First-principles data

Hf diffusion along the Rh(111)/Al-terminated α-Al2O3(0001) coincidence interface, near-coincidence 3:1 cell, rotated through 30°, Al2O3 layer under -2.2% and -2.2% in-plane strain / RPBE (remark: the same calculation in r2SCAN missed its lab check; an idealized interface; the cell's two interfaces act on each other across the thin layer) / E_seg relative to the most stable bulk Rh site (negative = bound) -1.15 eV
Ag diffusion along the Σ11 [1-10] symmetric tilt boundary with a (113) boundary plane in fcc Rh / r²SCAN (remark: this method missed its lab check) / E_seg relative to the most stable bulk Rh site (negative = bound) -0.36 eV